α-cristobalite SiO2(101) with 4.9 single silanols per nm², N atom (in C7H19HfN2O; bonded to 2 C and Hf; one of 2 alike) of the adsorbed product of the step O-Hf(NEtMe)3* + MeOH → O-Hf(NEtMe)2(OMe)* + HNEtMe (earlier: Hf(NEtMe)4 binds at O-H and loses NEtMe as HNEtMe), coverage 0.61 per nm² | r²SCAN ΔSCF on r²SCAN+rVV10 geometries (remark: not checked against measurements; the product may have lower forms) | N 1s BE shift with respect to N attached to 2 C and one Hf in gas-phase tetrakis(ethylmethylamino)hafnium -0.14 eV | initial-state contribution to the N 1s core-level shift relative to N bonded to 2 C and Hf in gas-phase Hf(NEtMe)4 0.30 eV | N 1s final-state shift vs. N bonded to 2 C and Hf in TEMAHf vapor -0.44 eV